First-principles data

Calculations on the etch step (*O)2SiCl2 + Cl2(g) → (*O)SiCl3 + *OCl (Cl2 breaking the Si-O back bond) on SiO2(0001) (α-quartz, 9.7 geminal SiOH/nm²) (cell area 1.44 nm²) with r2SCAN+rVV10 yield a vacuum-aligned HOMO level of the starting slab of -8.15 eV, a slab conduction band minimum (CBM) including surface states, relative to vacuum, before reaction of -1.89 eV and an outward supercell dipole with surface-bound products minus that of the starting surface of -0.01 e Å.
Calculations on the aqueous conversion of [MoO2(C2O4)2]²⁻ (distorted octahedral, singlet, ligand bound by 4 carboxyl O) to [MoO2(C2HO4)(C2O4)(OH)]²⁻ (octahedral, singlet, ligand bound by 3 carboxyl O, protonated at carboxyl O) (balanced by liquid water; ligand, in any protonation state: oxalate) with r2SCAN-D4/SMD//B3LYP-D4 with no outer waters (remark: not checked against measurements) yield a ΔG° at 25 °C of 20.0 kJ/mol.